Calculated properties

r²SCAN run on orthorhombic rubidium beryllium selenide Rb2Be3Se4 (Ibam) finished: calculated bandgap energy = 3.47 eV
r²SCAN run on tetragonal lanthanum nickel phosphide LaNi2P4 (I4/mmm) finished: plasma frequency = 3.38 eV, RMS Fermi velocity = 5.46 ×10⁵ m/s, product of resistivity and mean free path = 24.1 ×10⁻¹⁶ Ω m², lowest plasma frequency ω_p = 2.67 eV, largest principal value of ω_p = 3.69 eV, resistivity scaling figure of merit ρλ for the best axis = 20.4 ×10⁻¹⁶ Ω m²
r²SCAN run on La5NiPb3 (P63/mcm) finished: mean atoms-in-molecules (AIM) charge on La = 1.32 e, mean atoms-in-molecules (AIM) charge on Ni = -1.30 e, mean atoms-in-molecules (AIM) charge on Pb = -1.76 e
r2SCAN+rVV10 run on trigonal barium magnesium antimonide BaMg5Sb4 (P-3m1) finished: minimum Mg–Sb interatomic distance = 2.84 Å, minimum Ba–Sb interatomic distance = 3.49 Å
r2SCAN+rVV10 run on orthorhombic lanthanum yttrium antimonide La3YSb2 (Immm) finished: magnitude of the La spin magnetic moment with spin-orbit coupling = 0.24 μ_B, magnitude of the Y spin magnetic moment with spin-orbit coupling = 0.36 μ_B, total spin mag. moment incl. SO coupling = 2.14 μB per formula unit
HSE06 run on orthorhombic K2CuP2O7 (Pnma) finished: largest sphere-integrated Cu moment magnitude = 0.77 μ_B
r²SCAN run on Pr5Co2B6 (R-3m) finished: unscreened free-carrier plasma energy ħω_p = 1.90 eV, minimum unscreened plasma energy over polarizations = 1.03 eV, energy of the lowest plasmon mode = 14.75 eV, percentage of solar radiation absorbed by an opaque slab = 46 %, luminous transmittance of a 10 nm thick film = 15 %, spectral width of the hyperbolic regime = 0.00 eV
r²SCAN run on orthorhombic YIrZn intermetallic (Pnma) finished: DOS at the Fermi level (SOC included) = 0.48 per eV per atom, cohesive energy per atom with spin-orbit coupling (SOC) = 4.71 eV/atom
r2SCAN shifted to the HSE06 gap run on monoclinic CaRuBO5 (C2/c) finished: calculated energy difference ΔE (absorption onset minus band gap) = 0.26 eV, optical absorption edge at 10 μm⁻¹ (direct transitions only) = 2.34 eV, absorption coefficient at 589 nm from direct transitions = 0.00 per μm, ideal solar cell efficiency for a 0.5 μm thick absorber with direct absorption only = 16.0 %
HSE06 run on tetragonal lanthanum gold silicide LaAuSi (I-4m2) finished: calculated bandgap energy = 0.00 eV
r²SCAN run on orthorhombic copper antimonide CuSb2 (Pnnm) finished: bulk modulus K = 75 GPa
r2SCAN+rVV10 run on triclinic C14H18CuMo4N10O13 (P-1) finished: shear modulus μ = 14.1 GPa, tensile modulus = 36.8 GPa, Poisson coefficient = 0.31, calculated density = 2.70 g/cc, B = 29.0 GPa, A_U = 1.8